compound	system	functional	remark	infrared intensity (per cell, field normal to the surface) [km/mol]
OH-terminated α-Al2O3(0001) with 15.3 bridging OH nm⁻²	band of the C-C stretch of CH bonded to two C and Hf (mixed with the bend of CH bonded to two C and Hf; C-C stretch of CH3 bonded to C; the highest in wavenumber of 4 such; one mode per cell) at the reacting site after the step O-H* + Hf(MeCp)2Me(OMe) → O-Hf(MeCp)2(OMe)* + CH4, supercell cross-section 1.4 nm²	DFT (PBEsol)	not checked against measurements; the product may have lower forms	0.0